Q: What does GW (G₀W₀@HSE06) give for rhombohedral GaN2Sc (space group R-3m) (+2.4% uniaxial strain along [11-20], other dimensions held)?
A: The calculated direct band gap is 4.076 eV.